Calculated properties

Within r²SCAN+rVV10, a surface O atom (bonded to H and Si, and to Hf of the adsorbate; level with the adsorbate-free surface's top heavy atom) beside the adsorbed product of the step O-Hf(NEtMe)3* + H2O → O-Hf(NEtMe)2(OH)* + HNEtMe (earlier: Hf(NEtMe)4 binds at O-H and loses NEtMe as HNEtMe) on α-cristobalite SiO2(101) with 4.9 single silanols per nm² (coverage 0.61 per nm²) (remark: the product may have lower forms) is found to have a bond distance R(O–H) of 0.97 Å, a bond distance R(O–Si) of 1.65 Å and an interatomic distance of the O-Hf bond (substrate to adsorbate) of 2.56 Å.